Simulation summary

According to SevenNet-l3i5 (machine-learned potential), cubic double perovskite TaBiBa2O6 has an E_form of -2.5 eV atom⁻¹.